DFT results

| formula | space group | system | method | donor level (+/0) above Ev [eV] | donor level (+/0) below Ec [eV] | acceptor level (0/-) above Ev [eV] | acceptor level (0/-) below Ec [eV] |
|---|---|---|---|---|---|---|---|
| TlCuThSe3 | Cmcm | substitutional lead on the thallium site | HSE06 | 1.85 | 0.41 | 2.00 | 0.26 |